PBEsol run on Al4Zn3Sr2Si (P-4m2, tetragonal), neutral interstitial zinc (Zn_i), 30-atom cell, chemical potentials of the pure elements finished: formation energy = 2.15 eV
r²SCAN run on ilmenite-type ZnSiO3 (R-3), Cu substituting for Si, 1 in 8 finished: net spin moment of the cell = 1 μB, largest spin moment on one atom = 0.595 μB
r²SCAN run on CsCl-type AuSc, cadmium-on-scandium substitution (Cd_Sc), 1 out of 16 finished: density of states within about 0.4 eV of the Fermi level = 0.650 states/eV per atom
PBEsol run on BiCa2Na3O6 (Fddd, orthorhombic), neutral interstitial calcium (Ca_i), 24-atom cell, chemical potentials of the pure elements finished: formation energy = -2.05 eV